- CuScSb2S5 in No. 36, nitrogen replacing sulfur, Wyckoff site 4a, (x, y, z) = (0, 0.21, 0.8), atomic chemical potentials minimizing the defect formation energy: r2SCAN+rVV10 with HSE06 band edges formation energy with Fermi level in mid gap 2.02 eV